LaInSe2 (Amm2, No. 38) by DFT-r2SCAN (remark: doubtful: the gap is so narrow that the bands may be inverted) => reciprocal of the direction-averaged inverse hole effective mass 0.354 m_e
SrHOBr (P63mc, No. 186) by DFT-HSE06 => frequency of the lowest Γ-point optical mode (negative values denote imaginary frequencies) 35.04 cm-1
CdHg3SeS2Te (Cm) by DFT-r2SCAN => highest phonon frequency at q = 0 for the cell used in the calculation 250.9 cm-1, formation energy referenced to the R3m phases of CdHg3Se3Te and CdHg3S3Te 2.072 meV per atom
Al3AsSb2 (Imm2, No. 44) by DFT (LDA) (remark: without LO-TO splitting) => maximum zone-center phonon frequency (no LO-TO splitting) 350 cm-1
CaAuAgIn (F-43m, No. 216) by PET-OMAD-S (machine-learned potential) => frequency of the lowest Γ-point optical mode (negative values denote imaginary frequencies) 62.33 cm-1
WAlSe4 (Cmmm) by vdW-DF-cx => electronic density of states near the Fermi level (within about 0.2 eV) 0.707 states/eV per atom
PtTiNb2S8 (P3m1, No. 156), +1.2% (0001) biaxial strain by r²SCAN+D3(BJ) => computed bandgap 0.00 eV
Ti2SSe2Te (P3m1, No. 156) by DFT-HSE06 (remark: doubtful: it includes the strain energy of another functional's geometry) => heat of formation -1.21 eV atom⁻¹
RbKO6 (C2/m, No. 12) by DFT-HSE06 => heat of formation -0.33 eV atom⁻¹
PbGe2S2Se (Cmc21) by DD-r²SCANH => computed bandgap 1.87 eV
Ru2Ni2GeSi (P4mm) by LAK => electronic density of states near the Fermi level (within about 0.2 eV) 0.313 states/eV per atom, degree of spin polarisation around E_F -53.69 %, largest single-site spin moment (m_max) 1.389 μ_B
SrCuIn (C2/m, No. 12) by DFT-r2SCAN => room-temperature resistivity 32.8 uOhm cm
InGaSc4N6 (Cm, No. 8) by DFT-r2SCAN => frequency of the lowest Γ-point optical mode (negative values denote imaginary frequencies) 116.0 cm-1, one-third of the trace of the high-frequency dielectric tensor 6.550, long-wavelength index of refraction (isotropic average) 2.559
A15 trimolybdenum silicide (Pm-3n, No. 223), keeping the Ti3Si lattice by OFR2 => electronic density of states near the Fermi level (within about 0.2 eV) 0.523 states/eV per atom
LaSc5O9 (Cm, No. 8), -0.8% uniaxial strain parallel to [010] by TASK => computed direct gap E_g,dir 4.579 eV
Sc2PN (P4/mmm, No. 123) by DFT-HSE06 => frequency of the lowest Γ-point optical mode (negative values denote imaginary frequencies) -205.7 cm-1